1. tetragonal Sn2BaGe2 (space group I4/mmm), (100)-oriented surface, d_slab = 7.4 Å: r²SCAN surface energy 0.4 J/m2